DFT results

Q: What does r²SCAN+rVV10 give for gold tin phosphide (AuSn3P) in P2_1/m, No. 11?
A: The atomic volume is 25.0 A^3/atom.

Q: What does r2SCAN give for K4La3PuO8 in R-3m?
A: The atomic volume is 18.3 A^3/atom.

Task: estimate the r²SCAN+U result for lanthanum yttrium molybdenum oxide (LaY3Mo4O14) in P-1, No. 2.
Answer: atomic volume 12.7 A^3/atom

Task: estimate the r2SCAN result for KAg3S2 in Fd-3m.
Answer: atomic volume 23.5 A^3/atom